Computed values

hafnium germanide (Hf₅Ge₃) (P6₃/mcm), W_Hf (8-fold site), 1 in 20
functional: PET-OMat-S (machine-learned potential)
ΔE_sub: 0.94 eV

vanadium tungsten silicide (V₂WSi₂), (100) film, about 10 Å thick (on the ordered crystal's own axes)
functional: rev-vdW-DF2
workfunction: 4.91 eV

yttrium cobalt silicide (YCo₂Si₂) (I4/mmm), Ge_Si, 25% Ge
functional: DFT (LDA)
DOS within ~0.4 eV of EF: 0.632 states/eV per atom

Mn₄Fe₃RuNi₄Ga₄ (P4̄3m)
functional: hybrid DFT (HSE06)
magnetic moment per atom: 1.59 Bohr magnetons per atom

scandium gallium aluminum oxide (ScGa₂AlO₆) (C2/c), (001) surface, 5.2 Å film
functional: HISS
remark: doubtful: it includes the strain energy of another functional's geometry
surface energy per unit area: 1.28 J m⁻²

iridium diboride (Pmmn)
functional: MACE-MPA-0 (machine-learned potential)
remark: doubtful: it relaxed to a cell whose proportions differ from the given one's by over 8%
shear modulus (VRH average): 122.6 GPa
VRH-averaged elastic modulus E: 321.7 GPa
Voigt-Reuss-Hill Poisson ratio ν_VRH: 0.312
vL (polycrystal): 5.969 km s⁻¹
transverse elastic wave velocity in the polycrystal: 3.121 km s⁻¹
Debye temperature from elastic constants: 492.5 K

delafossite AgInO2 (R-3m), Au substituting for In, 1 in 7
functional: DFT-PBEsol
ΔE_sub: 5.01 eV

HfNAt (Pmmn), sheet, 1 layer
functional: sX-LDA
ionization energy: 5.94 eV

nickel sulfide (Ni₄S) (P4̄2₁c)
functional: DFT (r2SCAN)
a: 4.647 Å
lattice parameter c: 5.045 Å
density ρ: 8.135 g/cm^3
⟨dNN⟩: 2.168 Å
minimum interatomic distance: 2.168 Å

tantalum disulfide (R3̄m)
functional: rVV10
DOS within ~0.4 eV of EF: 0.483 states/eV per atom

Heusler Co₂FeSi, Rh_Si, 1 in 8
functional: PBEsol+DMFT
largest lasting magnetic moment of any d shell in the paramagnetic regime: 2.501 Bohr magnetons
highest instantaneous on-site magnetic moment of the d electrons: 2.721 Bohr magnetons

CdZn4SeTe4 (Cm), neutral Cd-on-Te antisite (site 4 of 4), 30-atom cell, from the pure elements
functional: DFT (LDA)
remark: doubtful: it includes the strain energy of another functional's geometry
formation enthalpy: 3.20 eV

hafnium tungsten oxide (HfWO₄) (I4₁md), (110) surface, 4.8 Å film
functional: r2SCAN+D3(BJ)-ATM
electron affinity (EA): 4.25 eV

La-Ag-Zn compound LaAg₅Zn₇ (C2), (100) surface, 9.1 Å film
functional: DFT (LDA)
DOS within ~0.2 eV of EF: 0.387 states/eV per atom

NaLiMnBr2Cl2 (Pm)
functional: DFT (r2SCAN)
density ρ: 3.123 g/cm^3
⟨dNN⟩: 2.626 Å
a: 7.889 Å
unit cell dimension b: 3.840 Å
lattice parameter c: 11.11 Å
conventional unit cell angle β: 94.27 °

Ir2Rh3 (P-1), neutral Rh vacancy (site 1 of 3), 30-atom cell
functional: DFT (LDA)
DOS within ~0.4 eV of EF: 1.188 states/eV per atom

Hf-Ag-Zn compound HfAgZn (P6̄2m), (101̄0) surface, 20.1 Å film
functional: HSE12s
remark: doubtful: it includes the strain energy of another functional's geometry
surface energy per unit area: 1.55 J m⁻²

palladium tin sulfide (PdSnS) (Pca2₁), S_Pd (q = 0), 24-atom cell, from the pure elements
functional: vdW-DF-cx
remark: doubtful: it includes the strain energy of another functional's geometry
formation enthalpy: 0.94 eV

strontium lanthanum palladium arsenide (Sr₃LaPd₄As₄) (C2/m)
functional: DFT (r2SCAN)
volume per atom: 23.3 Å³ per atom

Fe-Pt-Pd-Ni compound Fe₅Pt₂PdNi₂ (Pmmm), (110) surface, 8.5 Å film
functional: DFT-PBEsol
DOS within ~0.2 eV of EF: 0.912 states/eV per atom
maximum spin magnetic moment on a single atom: 3.105 Bohr magnetons

Zr-Ru-Rh-Ga compound ZrRuRhGa (F4̄3m), (110) surface, 4.4 Å film
functional: hybrid DFT (HSE06)
computed band-gap energy: 0.00 eV

calcium palladium silicide (CaPd₃Si₂) (Imm2), As_Si (site 2 of 2), 1 in 12
functional: DFT-PBEsol
ΔE_sub: 0.66 eV

Sc-Hf-Ni compound ScHfNi, (001) film, about 8 Å thick (on the ordered crystal's own axes), with Lu for the outermost Sc
functional: TASK
workfunction: 2.47 eV

In₄TeS₃ (Fmm2)
functional: DFT-PBEsol
ω_max(Γ) of the simulation cell: 312.9 cm⁻¹

manganese iron zinc nitride (MnFe₂ZnN) (P4/mmm)
functional: DFT-PBEsol
DOS within ~0.4 eV of EF: 0.878 states/eV per atom
spin polarisation near the Fermi level: -13.97 %
maximum spin magnetic moment on a single atom: 1.328 Bohr magnetons

Ca-Ni compound Ca₂Ni (Pnma)
functional: DFT-PBEsol
remark: without LO-TO splitting
top zone-centre optical mode: 229 cm⁻¹

La-Pd-Al compound LaPd₅Al₂ (I4/mmm)
functional: DFT-PBEsol
DOS within ~0.2 eV of EF: 0.298 states/eV per atom
shear modulus (VRH average): 51.37 GPa
VRH-averaged elastic modulus E: 137.3 GPa
c11: 208.7 GPa
c12: 101.3 GPa
c13: 112.5 GPa

chromium palladium telluride (Cr₂PdTe₆), V_Te (q = 0) in a sheet, 36-atom cell
functional: optPBE-vdW
workfunction: 5.17 eV

yttrium bromide (R3̄), sheet, 1 layer
functional: rVV10
ionization energy: 7.56 eV

Zr3Ti2NbNi9 (Cm)
functional: DFT (r2SCAN)
Nb–neighbour distance averaged over the 12 closest atoms: 2.719 Å
Zr–neighbour distance averaged over the 12 closest atoms: 2.744 Å

K₂In₂AsP (P1̄)
functional: hybrid DFT (HSE06)
density ρ: 3.780 g/cm^3
⟨dNN⟩: 2.863 Å
a: 5.921 Å
unit cell dimension b: 8.473 Å
lattice parameter c: 8.909 Å
P–neighbour distance averaged over the 3 closest atoms: 2.652 Å

Ca-Sc-Pd compound CaSc₂Pd₂ (P4/mbm), (100) surface, 11.7 Å film
functional: optPBE-vdW
remark: doubtful
DOS within ~0.2 eV of EF: 0.952 states/eV per atom